Simulation summary

initially bare Al(111), then modified (added O: 4.8 per nm²), recoil ejection of Al from the surface, kick along the outward normal to the Al atom, which has 8 Al-Al and 2 Al-O bonds to the surface and lies 0.70 Å below the highest atom, 0.83 nm² cell at 0 K, one trajectory after a recoil of 6.754 eV | r2SCAN molecular dynamics | peak magnitude of the restoring force acting on the Al recoil: 2.13 eV/Å | Al rise at F_max: 2.14 Å | polar ejection angle θ as the Al clears the surface: 26 degrees | lateral translational energy of Al upon detachment from the surface: 0.10 eV | kinetic energy in the slab upon escape of the aluminum atom: 0.54 eV | maximum displacement magnitude among slab atoms when the Al recoil has just cleared the surface: 0.89 Å
beryllium telluride [F4̄3m], in shear on (111) along [-1-12], other stresses relaxed | HSE06 on r2SCAN geometries (remark: on a coarse k-mesh that may miss the band edges) | band gap at the r2SCAN maximum stress: 1.16 eV
gaseous GaH2I, name: dihydridoiodogallium | G0W0@ωB97X-D3(BJ)//ωB97X-D3(BJ) (remark: not checked against measurements) | IE of occupied level 2, numbered from the top with degenerate levels merged: 10.1 eV | IE of occupied level 3, numbered from the top with degenerate levels merged: 11.1 eV | IE of occupied level 4, numbered from the top with degenerate levels merged: 12.1 eV | IE of occupied level 5, numbered from the top with degenerate levels merged: 15.6 eV | IE of occupied level 6, numbered from the top with degenerate levels merged: 20.9 eV | IE of occupied level 7, numbered from the top with degenerate levels merged: 27.1 eV
reaction NiCp2(g) + 3 SiH2I2(g) → NiSi2(s) + CpH(g) + 5/2 C2H4(g) + SiI2(g) + 2 I2(g) | optB88-vdW//rev-vdW-DF2 (remark: this method missed its lab check, putting depositions too far uphill) | ΔE_elec of reaction: 1.66 eV | ΔrG at 200 °C, pi = 1 bar for every gas: 0.27 eV | ΔrG at 300 °C, pi = 1 bar for every gas: -0.07 eV | ΔrG at 400 °C, pi = 1 bar for every gas: -0.40 eV
amorphous In-Ga-Zn-O (In:Ga:Zn = 3:1:2), O atom (bonded to 2 In, 1 Ga and 1 Zn; 2.75 Å from the defect) at interstitial H (charge -1; as H on metal; nearest metals In at 1.8 Å, Zn at 2.0 Å, Ga at 2.7 Å, In at 2.8 Å and Zn at 2.9 Å) | r2SCAN (remark: such values missed their lab check; a learned potential made the glass; usually not the lowest form at this charge; includes a lasting rearrangement of the glass; the sign means little, as η is near 1) | C_Q(¹⁷O): -2.29 MHz | quadrupolar asymmetry: 0.95
gas-phase oxidative addition of SiH₂Cl₂ to the acetylacetonate complex Ir(C₂H₄)(acac), yielding IrH(SiHCl₂)(C₂H₄)(acac), acac: acetylacetonate | PBE0-D3(BJ)//ωB97X-D3(BJ) (remark: the same calculation in ωB97M-V missed its lab check on transition metals' reaction enthalpies) | H(products) − H(reactants) at 298 K: -272.0 kJ/mol
ZnO (P63mc) with Ce on 2.78% of the Zn sites (1.2×10²¹ cm⁻³), periodic array of neutral dopants, at the undoped r2SCAN lattice, site symmetry m, no spin-orbit coupling | LAK on r2SCAN geometries (remark: the same calculation in HSE06 missed its lab check; another form is close in energy, and other methods may prefer it) | calculated band gap change of the undoped host at the same electron concentration in a jellium background: -0.009 eV | upward shift of the absorption onset energy (pristine host, same electron density, uniform neutralising background): 1.313 eV | optical effective mass for the same electron doping modelled by a uniform neutralising background instead of dopants: 0.469 m₀ | intraband plasma frequency of the pure host at equal electron doping with a homogeneous neutralizing background: 1.86 eV
hydroxylated cubic bixbyite Y₂O₃(111) with 3.1 bridging OH groups per nm², reaction O-H* + YCp3 → O-Y(C5H5)2* + CpH (first ligand exchange), 1.94 nm² cell | transition-state theory on r2SCAN+rVV10 (remark: this method missed its lab check on barriers; a higher saddle may lie on the way) | log₁₀ of the first-order rate constant for reaction from the adsorbed state, in s⁻¹, at 100 °C: 3.9 | log₁₀ of the first-order rate constant for reaction from the adsorbed state, in s⁻¹, at 200 °C: 5.8 | log₁₀ of the first-order rate constant for reaction from the adsorbed state, in s⁻¹, at 300 °C: 7.1 | log₁₀ of the first-order rate constant for reaction from the adsorbed state, in s⁻¹, at 400 °C: 8.0
amorphous In-Ga-Zn-O (In:Ga:Zn = 3:2:1), O atom (of a hydroxyl; neighbours Ga at 2.02 Å (which has 5 O), In at 2.16 Å (5 O), In at 2.27 Å (6 O); H at 0.996 Å; 1.0 Å from the defect) at an O vacancy holding two H (charge +2; as one H on metal and a hydroxyl; the missing O was bonded to 2 In, 1 Ga and 1 Zn; nearest metals Zn at 1.8 Å, Ga at 1.9 Å, In at 2.8 Å, In at 2.8 Å and In at 3.2 Å) | LAK on r2SCAN geometries (remark: such values missed their lab check; a learned potential made the glass) | C_Q(¹⁷O): -4.80 MHz | quadrupolar asymmetry: 0.57
a-Ga-Zn-O (cation ratio Ga:Zn = 2:1), O atom (bonded to 3 Ga; 3.81 Å from the defect) at an O vacancy (charge +2; the missing O was bonded to 2 Ga and 1 Zn; nearest metals Zn at 2.6 Å, Zn at 3.0 Å, Ga at 3.1 Å, Ga at 3.2 Å and Ga at 3.6 Å) | HSE06 on r2SCAN geometries (remark: such values missed their lab check; a learned potential made the glass) | C_Q(¹⁷O): 5.57 MHz
β-Si₃N₄(0001) with mixed NH₂ (6.0 per nm²) and NH (6.0 per nm²) termination, reaction N-H* + VOCl3 → N-VOCl2* + HCl (first ligand exchange), 1.50 nm² cell | transition-state theory on HSE06-D3(BJ)//r2SCAN+rVV10 with a ωB97M-V cluster correction (remark: r2SCAN+rVV10 missed its lab check on barriers) | log10 of the rate in s⁻¹ per unoccupied site for gas-phase reactant at 1 Torr crossing the barrier at 400 °C: 4.3 | log₁₀ of the first-order rate constant for reaction from the adsorbed state, in s⁻¹, at 100 °C: 6.4 | log₁₀ of the first-order rate constant for reaction from the adsorbed state, in s⁻¹, at 200 °C: 7.7 | log₁₀ of the first-order rate constant for reaction from the adsorbed state, in s⁻¹, at 300 °C: 8.6 | log₁₀ of the first-order rate constant for reaction from the adsorbed state, in s⁻¹, at 400 °C: 9.2
reactant complex of the gas-phase protolysis Ru(Me-amd)2(CO)2 + N2H4 → Ru(Me-amd)(NH2NH)(CO)2 + HMe-amd, singlet; HMe-amd: N,N'-dimethylacetamidine, Me-amd: N,N'-dimethylacetamidinate | ωB97X-D3(BJ) | S − S(separated reactants) at 298 K and 1 bar: -194.9 J/(mol K) | net Hirshfeld charge on the first reactant moiety: -0.12 e
5-atom Sb cluster on the clean buckled-dimer Ge(100)-p(2×2) surface, lowest form found, unreacted with the surface | r2SCAN+rVV10 (remark: this method missed its lab check; may include a change of the surface itself) | average binding energy per atom of the supported cluster, free-atom reference (positive = bound): 3.10 eV | E_3 + E_2 − EN (adsorbed clusters, N the total number of atoms): -0.18 eV
perovskite BaZrO₃:Y,Nb (1 Y_Zr + 1 Nb_Zr per 8 f.u.), lowest arrangement found, stress-free, space group P4/m, pseudocubic axes a ≤ b ≤ c | LDA (remark: the same calculation in r2SCAN+rVV10 missed its lab check) | a-axis soft-mode frequency: 85 1/cm | frequency of the soft mode polarized along b: 85 1/cm | soft phonon frequency for polarization along c: 128 1/cm | fractional soft-mode contribution to ε_ion along a: 0.40 | soft-mode fraction of the ionic dielectric tensor component ε_ion,bb: 0.40 | soft-mode fraction of the ionic dielectric constant along c: 0.41
θ-aluminum(III) oxide, complex of an O vacancy defect and interstitial H, charge 0, spin 1/2, on the O site with 3 Al at a mean 1.79 Å, about Cs symmetry, nucleus: H with 3 Al at 1.72 to 1.93 Å, part of the defect, 1.91 Å from the atom with the most spin | HSE06 (remark: this charge is never the stable one) | smallest-magnitude principal value of the ¹H hyperfine tensor: 122 MHz | intermediate-magnitude principal value of the ¹H hyperfine tensor: 123 MHz | strongest principal component of the ¹H hyperfine interaction: 178 MHz
elemental silicon, complex of a substitutional Ge atom and a substitutional Se atom, charge +1, spin 1/2, about C3v symmetry, nucleus: Si with 4 Si at 2.35 to 2.36 Å, 9.96 Å from the atom with the most spin, mean of 3 alike | r2SCAN on HSE06 geometries (remark: probably depends on the cell's size) | Voronoi spin population of the atom: 0.006 electrons
amorphous In-Ga-Zn-O (In:Ga:Zn = 10:1:1), O atom (neighbours In at 2.13 Å (which has 4 O), In at 2.21 Å (5 O), In at 2.38 Å (6 O), In at 2.40 Å (5 O); 2.5 Å from the defect) at an O vacancy (charge +2; the missing O was bonded to 4 In; nearest metals In at 2.3 Å, In at 2.5 Å, In at 2.5 Å, In at 3.1 Å and In at 3.6 Å), 1 eV broadening, energy scale calibrated to ZnO's measured peak | LAK with a full core hole on r2SCAN geometries (remark: such values missed their lab check; a learned potential made the glass) | O K-edge absorption onset at a cross section of 0.25 Mb: 530.94 eV | intensity-weighted mean energy of the O K-edge absorption (528–548 eV): 537.64 eV | 1st peak energy in O K-XANES (of 3 peaks): 532.0 eV | energy of the 2nd of 3 maxima in the oxygen K-edge X-ray absorption spectrum: 534.9 eV | O K-edge photoabsorption peak location (no. 3 of 3): 538.4 eV
(001) facet of monoclinic HfO₂ hydroxylated to 7.6 bridging OH sites per nm², band of the bend of OH bonded to two Hf (the 4th highest in wavenumber of 5 such; 2 modes per cell) at the reacting site after the step O-H* + (O)2HfCl2* → (O)3HfCl* + HCl (earlier: HfCl4 binds at O-H and loses Cl as HCl, then the grafted group loses Cl as HCl to another O-H; one surface proton had also moved), 1.1 nm² cell | PBEsol (remark: not checked against measurements; the product may have lower forms) | out-of-plane IR intensity per cell: 26 km/mol
aluminium nitride, complex of Mg at the Al position and Zn at the Al position, charge +1, spin 3/2, about C1 symmetry, nucleus: Zn with 4 N at 1.92 to 2.07 Å, part of the defect, 4.92 Å from the atom with the most spin | r2SCAN on HSE06 geometries (remark: the ground state is unsure) | quadrupole coupling constant of ⁶⁷Zn: -31.0 MHz | Voronoi spin population of the atom: 0.115 electrons
Zn₇MgSe₈ [F4̄3m], Ru at the Zn position, an ordered alloy, on the 4b site with 4 Se neighbours at a mean 2.47 Å | DD-RSH-CAM | max. stable charge state q: 2 e | lowest thermodynamically stable charge state: -1 e
gaseous Sn(iPr)(NMe2)2, name: bis(dimethylamido)(isopropyl)tin | G0W0@ωB97X-D3(BJ)//ωB97X-D3(BJ) (remark: not checked against measurements) | IE of occupied level 19, numbered from the top with degenerate levels merged: 15.3 eV | IE of occupied level 20, numbered from the top with degenerate levels merged: 15.6 eV | IE of occupied level 21, numbered from the top with degenerate levels merged: 16.5 eV | IE of occupied level 22, numbered from the top with degenerate levels merged: 18.8 eV | IE of occupied level 23, numbered from the top with degenerate levels merged: 19.0 eV | IE of occupied level 24, numbered from the top with degenerate levels merged: 19.6 eV
rutile (titanium(IV) oxide), Os at the Ti position, charge +3, spin 1/2, about D2h symmetry, nucleus: Ti with 6 O at 1.85 to 2.07 Å, 3.07 Å from the atom with the most spin, mean of 2 alike | r2SCAN on HSE06 geometries | Voronoi spin population of the atom: 0.014 electrons
amorphous SiO2 with 4.1 OH per nm², band of the symmetric C-H stretch of CH3 bonded to O (the higher in wavenumber of 2 such; one mode per cell) at the reacting site after the step O-H* + O-Hf(OMe)3* → (O)2Hf(OMe)2* + MeOH (earlier: Hf(OMe)4 monomer binds at O-H and loses OMe as MeOH), 1.5 nm² cell | PBEsol (remark: not checked against measurements; one small patch, and a learned potential made the glass; the product may have lower forms) | out-of-plane IR intensity per cell: 49 km/mol
hafnium zirconate [Pc], S at the O position, on the O site with 2 Hf + 2 Zr neighbours at a mean 2.19 Å, net spin 0 μB at charge +4 and 1 μB at charge +3, in a metastable form at charge +3 | r2SCAN + one-dimensional multiphonon theory with HSE06 coupling (remark: it has rearranged away from the named sites; one charge is never the lowest (negative U); the carrier changes its orbital on the way; one vibration describes it poorly; from an extrapolated curve; near or past the s-wave limit, so it only shows fast capture; such values missed their lab check badly, and real capture can be far faster) | direct NMP electron capture cross section, 300 K, charge state +4: 5.9e-12 cm²
bare Ru(0001) surface, band of the skeletal bend at C bonded to two C and four Ru (mixed with the antisymmetric Ru-C stretch of C bonded to two C and four Ru; antisymmetric Ru-C stretch of CH bonded to two C and two Ru; one mode per cell) at the reacting site after the step RuCp2 → C10H9Ru* + H* (RuCp2 dissociates at a C-H bond of a ring), 1.0 nm² cell | PBEsol (remark: not checked against measurements; the product may have lower forms) | out-of-plane IR intensity per cell: 2.7 km/mol
(1̄11)-oriented monoclinic ZrO₂ after surface hydroxylation (4.5 × 10¹⁴ OH/cm² in bridging sites), Hf atom (bonded to 3 N and 2 C, and to 2 O of the surface) of intact adsorbed HfCp(NMe2)3, coverage 0.75 per nm² | HSE06 ΔSCF on r2SCAN+rVV10 geometries (remark: its lab check passed, but had no case like this; partly dissociated, with a bond stretched by over 18%; its calibration, in a metal, may not carry over; at best metastable, as a reacted form is lower; a bond of the surface opens; less sure for a transition metal in a compound) | Hf 4f7/2 BE (vs. E_vac of the adsorbate-free surface, one-point calibration to experiment): 20.67 eV
reaction TiI4* + Al* → TiI3* + AlI* on Al-terminated γ-TiAl(110) precovered with 17.5 Al per nm², 1.37 nm² cell | harmonic transition-state theory on rev-vdW-DF2 (remark: this method missed its lab check on clean surfaces' barriers; an adsorbed state may be short-lived; it may split as it lands; may be too fast, as any rise to the separated fragments isn't counted) | common logarithm of the rate constant of the forward reaction in s⁻¹ per site, at 200 °C and unit coverages: 10.4 | common logarithm of the rate constant of the forward reaction in s⁻¹ per site, at 300 °C and unit coverages: 10.8 | common logarithm of the rate constant of the forward reaction in s⁻¹ per site, at 400 °C and unit coverages: 11.0
amorphous InGaZnO₄ cooled from the melt at 3 K/ps, In atom (with a share of the trapped electrons; neighbours O at 2.24, 2.29 and 2.39 Å; nearest metal Zn at 3.03 Å; 4.14 Å from the defect) at interstitial H (charge -1; as a hydroxyl; nearest metals Ga at 2.4 Å, Ga at 2.4 Å, Zn at 2.6 Å, Ga at 3.2 Å and Ga at 3.3 Å) | r2SCAN (remark: a learned potential made the glass; it may ionize in a larger cell; metals trap two of the electrons, and in HSE06 such forms are almost never as stable as charge +1) | gain ΔNs in sphere-integrated s-state occupation, referenced to the same atom in the defect-free system: 0.33
HF-loaded (6.1 per nm²) GaN(101̄0) with one F bound to each top Ga and one H bound to each top N, reaction HF(g) → HF(surface, split or whole), 0.99 nm² cell | r2SCAN+rVV10 (remark: not checked against measurements; a rebuilt layer, which a real surface needn't reach) | coverage-averaged reaction energy, 0 → this coverage: -0.87 eV | average ΔE of reaction over the coverage range from 4.1 per nm² to the present coverage: -1.04 eV
aqueous equilibrium [Ge(OH)₅]⁻ + C₇H₆O₃ ⇌ [Ge(C₇H₄O₃)(OH)₃]⁻ + 2 H₂O, ligand, in any protonation state: salicylate | ωB97M-V/SMD//B3LYP-D4 with no outer waters (remark: not checked against measurements, and ωB97M-V/SMD's mean absolute error on binding constants is 9.3 log units) | logarithm of the equilibrium constant (log_10 K) at 25 °C: 6.8 | standard Gibbs free energy change for the reaction at 25 °C: -38.9 kJ/mol
gas-phase abstraction Ru(MeCp)2 + O → Ru(cyclo[C(CH2)CHCHCHCH])(MeCp) + OH | r2SCAN-D4//ωB97X-D3(BJ) (remark: the same calculation in ωB97M-V missed its lab check on activation energies; a lower saddle may exist) | enthalpy barrier at 298 K with respect to the free reactants on the triplet potential energy surface: -43.3 kJ/mol
surface reaction SiH₂I₂* → SiHI₂* + H* on the (110) face of CsCl-type RuSi with mixed Ru–Si termination and 6.2 preadsorbed CO per nm², 0.97 nm² cell | rev-vdW-DF2 (remark: this method missed its lab check on clean surfaces' barriers; the clean surface's value is doubtful) | difference in gas-referenced transition-state energy between the covered and clean surfaces (covered − clean): 1.11 eV